the reaction H2O* + I* → HI* + OH* on Al/Cu-terminated η2-CuAl(001) (axes b < c < a) by optB88-vdW//rev-vdW-DF2 (remark: the same calculation in rev-vdW-DF2 missed its lab check; a lower minimum lies just before the saddle) -> activation barrier from the separately adsorbed reactants 1.01 eV
the reaction ZrCl4* + AlI3* → AlClI3* + ZrCl3* on Al-terminated D023-ZrAl3(110) by optB88-vdW//rev-vdW-DF2 (remark: the same calculation in rev-vdW-DF2 missed its lab check; a lower path, on which other bonds change too, may exist; a much lower path may exist; further bonds break past the saddle) -> activation barrier from the separately adsorbed reactants 2.12 eV
reaction Al(N(CH3)2)* + H* → Al* + HN(CH3)2* on Al/Cu-terminated θ-CuAl2(101) by optB88-vdW//rev-vdW-DF2 (remark: the same calculation in rev-vdW-DF2 missed its lab check; the saddle is only one stage's, and another may be higher; DFT didn't follow the whole path) -> activation barrier from the separately adsorbed reactants 1.42 eV
elementary step CH₃CCH* + O* → CH₂CCH* + OH* on Ir(100) by RPBE//rev-vdW-DF2 -> activation barrier from the separately adsorbed reactants 1.23 eV
the reaction Al(CH3)3* + NiCl2* → Al(CH3)3Cl* + NiCl* on Al-terminated Ni2Al3(10-11) by r2SCAN+rVV10//rev-vdW-DF2 (remark: the same calculation in rev-vdW-DF2 missed its lab check; further bonds break past the saddle) -> activation barrier from the separately adsorbed reactants 0.81 eV
cyclo[C(O)CH₂CH₂CCHCH₂CH₂CH]_ad + O_ad → cyclo[C(O)CCH₂CH₂CHCCH₂CH₂]_ad + OH_ad on the (111) surface of Pt by optB88-vdW//rev-vdW-DF2 (remark: the same calculation in rev-vdW-DF2 missed its lab check) -> activation barrier from the separately adsorbed reactants 1.05 eV
elementary reaction TiF₄(ads) + SiH₃(ads) → TiF₃(ads) + SiH₃F(ads) on the Si/Ti-terminated (131) surface of C54-TiSi₂ in the a < b < c setting by RPBE//rev-vdW-DF2 -> activation barrier from the separately adsorbed reactants 1.14 eV
elementary step NiCl₂* + H* → NiCl* + HCl* on Ni(111) by rev-vdW-DF2 (remark: this method missed its lab check; the saddle is only one stage's, and another may be higher; DFT didn't follow the whole path) -> activation barrier from the separately adsorbed reactants 1.87 eV
reaction RuCp2* + O* → Ru(cyclo[CCHCHCHCH])(Cp)* + OH* on Ru(10-15) precovered with 8.9 O per nm², 1.69 nm² cell by RPBE//rev-vdW-DF2 (remark: the layer rearranges into a higher form than its reference, and a lower one may exist; an adsorbate's ring lies on the surface, and has nearly left its metal; the layer rearranges into a lower form than its reference; the layer has a lower arrangement that the search missed; the barrier may be far too high, as the path may not begin at the reactant's lowest pose; the search may have missed a lower arrangement of the layer) -> activation barrier from the separately adsorbed reactants 1.03 eV
reaction step from Al(CH₃)₂* and RhCl(CO)₂* to Al(CH₃)₂Cl* and Rh(CO)₂* on the Rh(100) facet by r2SCAN+rVV10//rev-vdW-DF2 (remark: the same calculation in rev-vdW-DF2 missed its lab check) -> activation barrier from the separately adsorbed reactants 0.38 eV
reaction Mo(N(CH3)2)4* + H* → Mo(N(CH3)2)3* + HN(CH3)2* on Si-terminated hexagonal MoSi2(10-11) by rev-vdW-DF2 (remark: this method missed its lab check; only an estimate, as no saddle converged; further bonds break past the saddle) -> activation barrier from the separately adsorbed reactants 1.03 eV
reaction Ni(tmeda)Cl* + Al(CH3)2Cl2* → Ni(tmeda)(CH3)Cl* + Al(CH3)Cl2* on Al-terminated NiAl(100), tmeda: tetramethylethylenediamine by rev-vdW-DF2 (remark: this method missed its lab check) -> activation barrier from the separately adsorbed reactants 1.68 eV
reaction Ti(N(CH3)2)3(Cp)* + H* → Ti(N(CH3)2)2(Cp)* + HN(CH3)2* on N/Ti-terminated TiN(100) by optB88-vdW//rev-vdW-DF2 (remark: the same calculation in rev-vdW-DF2 missed its lab check) -> activation barrier from the separately adsorbed reactants 1.57 eV
surface step Ni(CH₂CHCH₂)₂* + H* → Ni(CH₂CHCH₂)* + CH₃CHCH₂* on δ-Ni₂Si(100) terminated by Ni, with Miller indices referred to axes b < a < c by r2SCAN+rVV10//rev-vdW-DF2 (remark: the same calculation in rev-vdW-DF2 missed its lab check; the barrier may be far too high, as the path may not begin at the reactant's lowest pose) -> activation barrier from the separately adsorbed reactants 0.91 eV
the reaction N2H4* + I* → NH2NH* + HI* on Mo(321) precovered with 5.4 I per nm², 1.11 nm² cell by optB88-vdW//rev-vdW-DF2 (remark: the same calculation in rev-vdW-DF2 missed its lab check on clean surfaces' barriers; the layer rearranges into a higher form than its reference, and a lower one may exist) -> activation barrier from the separately adsorbed reactants 1.41 eV, reverse activation barrier from the separately adsorbed products 0.43 eV
the reaction Ni(tmeda)Cl2* + Si* → Ni(tmeda)Cl* + SiCl* on Ni/Si-terminated NiSi(010) (axes b < a < c), tmeda: tetramethylethylenediamine by RPBE//rev-vdW-DF2 (remark: a lower minimum lies just before the saddle; may include a sideways shift of the top layer, which this method favours; only an estimate, as no saddle converged; further bonds break past the saddle) -> activation barrier from the separately adsorbed reactants 0.09 eV
surface step NH₃* + O* → NH₂* + OH* on ZrSi₂(021) (Si termination, cell setting c < a < b) by r2SCAN+rVV10//rev-vdW-DF2 (remark: the same calculation in rev-vdW-DF2 missed its lab check) -> activation barrier from the separately adsorbed reactants 0.47 eV
the reaction Al(CH3)2* + RuF5* → Al(CH3)2F* + RuF4* on Al/Ru-terminated RuAl(110) by r2SCAN+rVV10//rev-vdW-DF2 (remark: the same calculation in rev-vdW-DF2 missed its lab check; the slab's lower magnetic state isn't used) -> activation barrier from the separately adsorbed reactants 0.11 eV
reaction SiN(CH3)2* + H* → HN(CH3)2* + Si* on Si/Ti-terminated Ti5Si3(0001) by rev-vdW-DF2 (remark: this method missed its lab check; the program warned about an electronic state; the saddle is only one stage's, and another may be higher; a much lower path may exist; DFT didn't follow the whole path) -> activation barrier from the separately adsorbed reactants 2.37 eV
reaction RhCl3* + H* → RhCl2* + HCl* on Si-terminated MnP-type RhSi(011) (axes b < a < c) precovered with 15.2 H per nm², 1.58 nm² cell by optB88-vdW//rev-vdW-DF2 (remark: the same calculation in rev-vdW-DF2 missed its lab check on clean surfaces' barriers; an adsorbed state may be short-lived; the barrier may be too low, as DFT didn't follow the whole path; a lower path may have been missed) -> activation barrier from the separately adsorbed reactants 1.27 eV
reaction H₂* + Cl* → HCl* + H* on Al/Rh-terminated RhAl(110) precovered with 6.9 Cl per nm², 1.01 nm² cell by rev-vdW-DF2 (remark: this method missed its lab check on clean surfaces' barriers) -> activation barrier from the separately adsorbed reactants 1.01 eV, energy of the transition state less that on the clean surface, both relative to the gas 0.27 eV
reaction CuCl* + Si(CH3)3* → Cu* + SiCl(CH3)3* on Cu(111) by RPBE//rev-vdW-DF2 (remark: the path's real top is probably higher; only an estimate, as no saddle converged) -> activation barrier from the separately adsorbed reactants 1.98 eV
reaction CoCl2* + Si* → CoCl* + SiCl* on Co/Si-terminated CoSi(100) precovered with 13.7 Si per nm², 1.17 nm² cell by RPBE//rev-vdW-DF2 (remark: it may split as it lands; the surface itself rearranges; the barrier may be too high, as the path starts above the reactants' lowest state; a lower path, on which other bonds change too, may exist; the path may rise further; the barrier may be too low, as DFT didn't follow the whole path; only an estimate, as no saddle converged) -> activation barrier from the separately adsorbed reactants 1.03 eV
elementary step CH₃NC(CH₃)NCH* + O* → CH₃NC(CH₃)NC* + OH* on Co(0001) by RPBE//rev-vdW-DF2 -> activation barrier from the separately adsorbed reactants 1.32 eV